scission of the Si-N bond of Si(NH2)2F-N(SiH3)2 (a Si3N4 model cluster) by OH⁻ in aqueous solution, associative pathway, 3 additional explicit waters, etchant concentration 1 mol/L by LC-ωPBE-D3(BJ)/SMD//B3LYP-D4 (remark: this method missed its lab check) => Gibbs energy of the reactant complex relative to the separated reactants (25 °C) 39.1 kJ/mol, Gibbs energy of the first transition state relative to the separated reactants (Si-O forms and H transfer, 25 °C) 56.1 kJ/mol, Gibbs energy of the intermediate relative to the separated reactants (adduct, 25 °C) -0.1 kJ/mol, Gibbs energy of the second transition state relative to the separated reactants (Si-N breaks, 25 °C) 52.3 kJ/mol, Gibbs energy of the product complex relative to the separated reactants (25 °C) -24.1 kJ/mol
zinc blende SiC, interstitial Cu atom, +1 charge state, excluding phonon scattering by free carriers by HSE06 (partly with r²SCAN force constants) + T-matrix and Boltzmann transport (remark: the same calculation in r2SCAN missed its lab check on dopants that give free carriers; the defect's scattering is probably a little low; may not be converged in the phonon mesh; rough, as it's largely extrapolated to long waves) => lattice thermal conductivity at 300 K (1e21 defects/cm³) 83.7 W/(m K)
a 5-atom Cu cluster on Pt(111), unreacted with the surface by RPBE (remark: the same calculation in r2SCAN+rVV10 missed its lab check) => energy of the heaped or upright form less the flat-lying form 0.61 eV
Mo(110) with one threefold-site O atom per two top-layer Mo atoms (2×1 periodicity), C atom (bonded to O and Ru) of intact adsorbed tricarbonyl(2,3-dimethylbutadiene)ruthenium, surface coverage 0.89 nm⁻² by r²SCAN ΔSCF on r²SCAN+rVV10 geometries (remark: its lab check passed, but had no case like this; at best metastable, as a reacted form is lower) => core-level C 1s binding energy (from the Fermi level, calibrated to one measured line) 286.55 eV
a-SiOC (9 at.% C, H-free, Si42C10O64 supercell), reaction Si-O + HCl → Si-Cl + H-O of one molecule with one Si-O bond, attack on Si bonded to 3 O and 1 C, cleaving one 1.65 Å bond to O that bridges 2 Si at 92°, site chosen for low TS energy by rev-vdW-DF2 on r²SCAN+rVV10 geometries (remark: not checked against measurements; the glass is a bond-switching model) => energy of the molecule beside the bond before it reacts (relative to the free gas and the empty glass) -0.51 eV
Ga2O3 (amorphous), Ga atom (bonded to 5 O; 3.43 Å from the defect) at an O vacancy holding one H (charge -1; as H on metal; the missing O was bonded to 3 Ga; nearest metals Ga at 1.7 Å, Ga at 1.8 Å, Ga at 2.5 Å, Ga at 3.0 Å and Ga at 3.7 Å) by r2SCAN (remark: such values missed their lab check; a learned potential made the glass; metals trap two of the electrons, and in HSE06 such forms are almost never as stable as charge +1) => quadrupole coupling C_Q of ⁷¹Ga -18.7 MHz, field-gradient asymmetry η 0.69
AlN(10-10), with one NH2 on each top Al and one H on each top N, Al atom (in CH3AlCl; bonded to C and Cl, and to 2 N of the surface) of the adsorbed product of the step N-H* + AlMe2Cl → N-AlMeCl* + CH4, coverage 1.08 per nm² by r²SCAN ΔSCF on r²SCAN+rVV10 geometries (remark: not checked against measurements; the product may have lower forms) => core-level Al 2p3/2 binding-energy shift (relative to Al bonded to 2 C and Cl in gaseous AlMe2Cl) -2.42 eV, initial-state part of the Al 2p3/2 shift (relative to Al bonded to 2 C and Cl in gaseous AlMe2Cl) -0.93 eV, final-state (screening) part of the Al 2p3/2 shift (relative to Al bonded to 2 C and Cl in gaseous AlMe2Cl) -1.49 eV
reaction [Fe(C3H4N2)(H2O)5]³⁺ + C3H4N2 ⇌ [Fe(C3H4N2)2(H2O)4]³⁺ + H2O in aqueous solution, ligand, in any protonation state: imidazole by r²SCAN-D4/SMD//B3LYP-D4 with no outer waters (remark: the same calculation in ωB97M-V/SMD missed its lab check; the method's mean absolute error on like measurements is 8.8 log units) => log10 of the binding constant at 25 °C 5.8
amorphous Al2O3 with 7.2 OH/nm², reaction [C2H5O]* + Mo(PhEt)2 → [C2H5O]Mo(PhEt)* + PhEt (Mo(PhEt)2 = bis(ethylbenzene)molybdenum) at a full inhibitor layer of ethanol (bound by EtOH + OH* → C2H5O* + H2O; 5.4 per nm²), in-plane cell area 1.11 nm² by HSE06-D3(BJ)//r²SCAN+rVV10 (remark: not checked against measurements; an unconfirmed saddle; crowded by its periodic images; one patch of a glass that a learned potential made; the slab has a lower form) => activation barrier (from the adsorbed state) 3.05 eV
amorphous HfO2 with 6.7 OH per nm², reaction O-H* + Hf(NEtMe)4 → O-Hf(NEtMe)3* + HNEtMe (Hf(NEtMe)4 = tetrakis(ethylmethylamido)hafnium) at a full inhibitor layer of bis(dimethylamino)dimethylsilane (bound by SiMe2(NMe2)2 + H* → SiC4H12N* + C2H7N; 1.7 per nm²), less one molecule per cell,, 1.19 nm² cell by ωB97M-V//r²SCAN+rVV10 (remark: not checked against measurements; crowded by its periodic images; one patch of a glass that a learned potential made; other bonds change too) => activation barrier (from the adsorbed state) 0.08 eV
Σ37 (610)[001] symmetric tilt grain boundary in CsCl-type RhAl by RPBE (remark: not checked against measurements) => work of separation 3.23 J/m²
zinc blende AlN with Gd on 16.7% of the cation sites, stress-free, one quasi-random Al40Gd8N48 cell by HSE06 on r²SCAN+rVV10 geometries (remark: not checked against measurements; 4f levels left out) => highest filled level relative to the wurtzite phase's (aligned at the anions) -0.06 eV, lowest empty level relative to the wurtzite phase's (aligned at the anions) -0.53 eV
Ne + Pd system (two neutral atoms in free space), lowest electronic state found, relative to the separated-atom limit by scalar-relativistic LDA (remark: not checked against measurements) => interaction energy (0.5 Å apart) 903.3 eV, interaction energy (0.6 Å apart) 498.0 eV, interaction energy (0.7 Å apart) 290.6 eV, interaction energy (0.8 Å apart) 177.6 eV, interaction energy (0.9 Å apart) 111.4 eV, interaction energy (1 Å apart) 70.11 eV
gas-phase electron-impact dissociative ionization CrS + e⁻ → Cr⁺ + S + 2e⁻ by B2GP-PLYP-D3(BJ)//ωB97X-D3(BJ) (remark: not checked against measurements) => thermochemical threshold energy at 0 K 9.72 eV
the gas-phase reaction SbBr2 → SbBr + Br by ωB97M-V//PBE0-D3(BJ) => bond dissociation enthalpy at 298 K 251.3 kJ/mol, Gibbs energy of reaction at 298 K and 1 bar 220 kJ/mol, Gibbs energy of reaction at 500 K and 1 bar 197 kJ/mol, Gibbs energy of reaction at 700 K and 1 bar 175 kJ/mol
Ru–TMM bond scission on Ru(0001) (Ru(TMM)(CO)3* → Ru(CO)3* + TMM*), tmm: trimethylenemethane by harmonic transition-state theory on RPBE//rev-vdW-DF2 (remark: DFT didn't follow the whole path) => log10 of the forward rate constant in s⁻¹ (200 °C) 5.6, log10 of the forward rate constant in s⁻¹ (300 °C) 6.8, log10 of the forward rate constant in s⁻¹ (400 °C) 7.6, log10 of the backward rate constant in s⁻¹ (300 °C, per site at unit coverages) -1.6, log10 of the reaction probability per collision from the gas (300 °C) -1.7